Computed values

Calculations on NbCl<sub>2</sub>⁻ formation by gas-phase elimination of atomic O from NbOCl<sub>2</sub>⁻ with ωB97M-V//ωB97X-D3(BJ) (remark: not checked against measurements; a ground state's spin is unsure) yield a fragmentation energy at 0 K of 7.91 eV.
With PBE0-D3(BJ)//ωB97X-D3(BJ), we obtain for gaseous SiCl(NMe2) (name: chloro(dimethylamido)silicon) (remark: not checked against measurements) a vertical ionization energy of 8.94 eV, an AIE of 8.44 eV, an AEA of 0.32 eV and an anion vertical detachment energy of 1.25 eV.
Calculations on CH<sub>3</sub>C(C)CH<sub>3</sub>(ads) → CH<sub>3</sub>C(C)CH<sub>2</sub>(ads) + H(ads) on the Ru(10-15) surface with harmonic transition-state theory on optB88-vdW//rev-vdW-DF2 (remark: the same calculation in rev-vdW-DF2 missed its lab check on barriers) yield a log₁₀ of the forward rate constant k<sub>f</sub> (s⁻¹) at 200 °C of 12.7, a log₁₀ of the forward rate constant k<sub>f</sub> (s⁻¹) at 300 °C of 12.7, a log₁₀ of the forward rate constant k<sub>f</sub> (s⁻¹) at 400 °C of 12.7 and a log10 of the reverse rate constant in s⁻¹ at 300 °C, per site at unit coverages of 6.2.
With PBEsol (partly with r2SCAN force constants) + T-matrix and Boltzmann transport, we obtain for B substituting for Sb in AlSb (charge -2, no free-carrier scattering, 1e20 defects/cm³) (remark: the same calculation in r2SCAN missed its lab check on dopants that give free carriers; the defect's scattering is probably a little low) a mean inverse phonon lifetime at 0.5 THz from defect-induced force-constant changes alone of 0.021 ns⁻¹, a mean inverse phonon lifetime at 1 THz from defect-induced force-constant changes alone of 0.56 ns⁻¹, a mean inverse phonon lifetime at 1.5 THz from defect-induced force-constant changes alone of 10 ns⁻¹, a mean inverse phonon lifetime at 2 THz from defect-induced force-constant changes alone of 68 ns⁻¹ and a mean inverse phonon lifetime at 3 THz from defect-induced force-constant changes alone of 73 ns⁻¹.